{"formula": "Ta3Mo", "sg": "P4/mmm", "xc": "CHGNet 0.3.0 (machine-learned potential)", "C44 [GPa]": 27.94, "Hill-averaged Poisson ratio": 0.434, "polycrystalline longitudinal sound velocity [km s⁻¹]": 3.908, "speed of sound (shear waves, polycrystal) [km s⁻¹]": 1.330, "Debye temperature from elastic constants [K]": 173.1}
{"formula": "HfPtSi", "sg": "F-43m", "xc": "DFT (PBEsol)", "C44 [GPa]": 85.66, "Hill-averaged Poisson ratio": 0.321, "polycrystalline longitudinal sound velocity [km s⁻¹]": 4.710, "speed of sound (shear waves, polycrystal) [km s⁻¹]": 2.416, "Debye temperature from elastic constants [K]": 305.4}
{"formula": "trirubidium arsenide", "sg": "P63/mmc", "xc": "PET-OMAD-S (machine-learned potential)", "C44 [GPa]": 4.20, "Hill-averaged Poisson ratio": 0.302, "polycrystalline longitudinal sound velocity [km s⁻¹]": 2.316, "speed of sound (shear waves, polycrystal) [km s⁻¹]": 1.233, "Debye temperature from elastic constants [K]": 118.2}
{"formula": "CdHgS2", "sg": "P3m1", "xc": "PET-OMAD-S (machine-learned potential)", "C44 [GPa]": 12.39, "Hill-averaged Poisson ratio": 0.385, "polycrystalline longitudinal sound velocity [km s⁻¹]": 3.554, "speed of sound (shear waves, polycrystal) [km s⁻¹]": 1.538, "Debye temperature from elastic constants [K]": 176.8}
{"formula": "calcite-type gallium orthoborate", "xc": "PET-OMAD-S (machine-learned potential)", "C44 [GPa]": 74.69, "Hill-averaged Poisson ratio": 0.275, "polycrystalline longitudinal sound velocity [km s⁻¹]": 8.241, "speed of sound (shear waves, polycrystal) [km s⁻¹]": 4.591, "Debye temperature from elastic constants [K]": 742.5}
{"formula": "Ti", "sg": "Fm-3m", "xc": "DFT (PBEsol)", "C44 [GPa]": 60.25, "Hill-averaged Poisson ratio": 0.350, "polycrystalline longitudinal sound velocity [km s⁻¹]": 5.885, "speed of sound (shear waves, polycrystal) [km s⁻¹]": 2.827, "Debye temperature from elastic constants [K]": 371.1, "experiment": "Ti (P63/mmc): longitudinal speed of sound 6070 m/s (298 K), transverse speed of sound 3.12 km/s; Ti (alpha, hcp, P63/mmc): Poisson's ratio 0.33 (commercially pure); Ti (hcp, P63/mmc): Debye temperature 420 K (determined near 4 K)"}
{"formula": "CuAl", "sg": "P63/mmc", "xc": "EAM (force field)", "remark": "doubtful: it relaxed to a cell whose proportions differ from the given one's by over 8%", "C44 [GPa]": 14.78, "Hill-averaged Poisson ratio": 0.383, "polycrystalline longitudinal sound velocity [km s⁻¹]": 4.494, "speed of sound (shear waves, polycrystal) [km s⁻¹]": 1.955, "Debye temperature from elastic constants [K]": 270.4}
{"formula": "ScInN2", "sg": "R-3m", "xc": "PET-OMAD-S (machine-learned potential)", "C44 [GPa]": 82.30, "Hill-averaged Poisson ratio": 0.258, "polycrystalline longitudinal sound velocity [km s⁻¹]": 6.919, "speed of sound (shear waves, polycrystal) [km s⁻¹]": 3.951, "Debye temperature from elastic constants [K]": 573.5}
{"formula": "fcc copper", "case": "under an applied pressure of 1.5 GPa", "xc": "DFT (PBEsol)", "C44 [GPa]": 95.06, "Hill-averaged Poisson ratio": 0.343, "polycrystalline longitudinal sound velocity [km s⁻¹]": 5.193, "speed of sound (shear waves, polycrystal) [km s⁻¹]": 2.541, "Debye temperature from elastic constants [K]": 379.2, "experiment": "Cu (Fm-3m) at ambient pressure: C44 75.4 GPa (single crystal, 298 K, adiabatic), Poisson's ratio 0.36 (298 K), longitudinal speed of sound 5010 m/s (298 K, rolled), transverse speed of sound 2.27 km/s (298 K); Cu (fcc, Fm-3m) at ambient pressure: Debye temperature 320 K (298 K, calorimetric)"}
{"formula": "NbSiC2", "sg": "P3m1", "xc": "PET-OMat-S (machine-learned potential)", "C44 [GPa]": 38.78, "Hill-averaged Poisson ratio": 0.320, "polycrystalline longitudinal sound velocity [km s⁻¹]": 7.690, "speed of sound (shear waves, polycrystal) [km s⁻¹]": 3.959, "Debye temperature from elastic constants [K]": 569.1}
{"formula": "Pb2MgSe2Te", "sg": "I4/mmm", "xc": "PET-MAD-S 1.6 (machine-learned potential)", "C44 [GPa]": 5.36, "Hill-averaged Poisson ratio": 0.340}
{"formula": "Au2CuAl", "sg": "I-4m2", "xc": "EAM (force field)", "remark": "doubtful: it relaxed to a cell whose proportions differ from the given one's by over 8%", "C44 [GPa]": 51.78, "Hill-averaged Poisson ratio": 0.372}